{"compound": "LuScNi2Al4", "space_group": "C2/m", "system": "2 + 2 superlattice", "method": "PBEsol", "volume [Å^3/atom]": 16.1}